DFT results

PBEsol predicts that LuSc<sub>2</sub>TaO<sub>7</sub> in C222<sub>1</sub> (remark: doubtful) has a directionally averaged hole effective mass (harmonic mean) of 1.711 mₑ.
AM05 predicts that HfSiSn2O8 in Immm has a directionally averaged hole effective mass (harmonic mean) of 1.693 mₑ.
LDA gives Na4Se5S in Cm a directionally averaged hole effective mass (harmonic mean) of 0.380 mₑ and a mixing energy relative to Na<sub>2</sub>S<sub>3</sub> and Na<sub>2</sub>Se<sub>3</sub> in the Cmc21 structure of 23.01 meV/atom.
PBE+D3(BJ) gives a sheet of Sn<sub>4</sub>Se<sub>5</sub>S<sub>3</sub> in Cm (3-layer-thick film) (remark: doubtful) a directionally averaged hole effective mass (harmonic mean) of 0.507 mₑ.
PBE predicts that LaScNb2O8 in I-4 (remark: doubtful) has a directionally averaged hole effective mass (harmonic mean) of 1.808 mₑ.
rev-vdW-DF2 predicts that InGaAlN<sub>3</sub> in P2<sub>1</sub> has a directionally averaged hole effective mass (harmonic mean) of 0.506 mₑ.
PBE predicts that Li2TaNbO6 in I4mm (remark: doubtful) has a directionally averaged hole effective mass (harmonic mean) of 1.669 mₑ.
PBE gives LiBiI4 in Imma (remark: doubtful) a directionally averaged hole effective mass (harmonic mean) of 1.559 mₑ.
PBE+D3(BJ) gives a sheet of BiSbTe<sub>3</sub> in R3m (1-layer) a directionally averaged hole effective mass (harmonic mean) of 0.368 mₑ.
PBEsol gives AlIn<sub>5</sub>P<sub>3</sub>As<sub>3</sub> in Cm a directionally averaged hole effective mass (harmonic mean) of 0.067 mₑ.
r2SCAN predicts that BaSrLiReO<sub>6</sub> in F-43m (remark: doubtful) has a directionally averaged hole effective mass (harmonic mean) of 1.812 mₑ.
PBE predicts that NaLiCu<sub>2</sub>TiSe<sub>4</sub> in P-42m (remark: doubtful) has a directionally averaged hole effective mass (harmonic mean) of 0.702 mₑ.
PBE+D3(BJ) predicts that a sheet of beta-GaSe (3-layer-thick film) has a directionally averaged hole effective mass (harmonic mean) of 2.203 mₑ.
LDA gives Sn<sub>2</sub>SiGeS<sub>4</sub>Se<sub>4</sub> in C2 a directionally averaged hole effective mass (harmonic mean) of 0.660 mₑ.
PBEsol predicts that KNaBaSnO<sub>4</sub> in P-1 (remark: doubtful) has a directionally averaged hole effective mass (harmonic mean) of 2.056 mₑ.
WC gives a sheet of W<sub>2</sub>MoTe<sub>2</sub>S<sub>2</sub>Se<sub>2</sub> (remark: doubtful) a directionally averaged hole effective mass (harmonic mean) of 0.492 mₑ.
PBE+D3(BJ) gives a sheet of Sb4Se3Te3 in Cm (1 layer) (remark: doubtful) a directionally averaged hole effective mass (harmonic mean) of 0.218 mₑ.
r2SCAN gives Al<sub>4</sub>SbAs<sub>3</sub> in P-43m a directionally averaged hole effective mass (harmonic mean) of 0.234 mₑ, a VRH shear modulus G of 41.27 GPa, an aggregate Young's modulus Y (VRH) of 103.5 GPa, a max. Γ phonon freq. (computed cell) of 393.6 cm^-1, a mixing energy relative to AlAs and AlSb in the F-43m structure of 32.60 meV/atom and a VRH Poisson's ratio of 0.253.
PBE+D3(BJ) predicts that HfZrI<sub>8</sub> in P2 has a directionally averaged hole effective mass (harmonic mean) of 0.626 mₑ, a max. Γ phonon freq. (computed cell) of 218.7 cm^-1 and a mixing energy relative to HfI<sub>4</sub> and ZrI<sub>4</sub> in the P2/c structure of -0.099 meV/atom.
r2SCAN predicts that SnGe<sub>2</sub>S<sub>4</sub>O<sub>2</sub> in P1 has a directionally averaged hole effective mass (harmonic mean) of 0.909 mₑ and a mixing energy relative to SnGe<sub>2</sub>O<sub>6</sub> and SnGe<sub>2</sub>S<sub>6</sub> in the C2 structure of 36.09 meV/atom.
mBJ gives Mg3ZnSO3 in Amm2 a directionally averaged hole effective mass (harmonic mean) of 0.684 mₑ.
PBEsol predicts that La<sub>3</sub>Y<sub>3</sub>TaNbO<sub>14</sub> in P1 has a directionally averaged hole effective mass (harmonic mean) of 1.883 mₑ and a mixing energy relative to La<sub>3</sub>Y<sub>3</sub>Ta<sub>2</sub>O<sub>14</sub> and La<sub>3</sub>Y<sub>3</sub>Nb<sub>2</sub>O<sub>14</sub> in the Pm structure of 0.045 meV/atom.
PBE predicts that GaAlB<sub>2</sub>N<sub>4</sub> in P3m1 has a directionally averaged hole effective mass (harmonic mean) of 0.806 mₑ, a VRH shear modulus G of 129.5 GPa, an aggregate Young's modulus Y (VRH) of 328.2 GPa, an elastic constant C<sub>11</sub> of 385.7 GPa and an elastic constant C<sub>12</sub> of 161.9 GPa.
revPBE+D3(BJ) predicts that CsLiBrCl in P4/nmm (remark: doubtful) has a directionally averaged hole effective mass (harmonic mean) of 0.879 mₑ.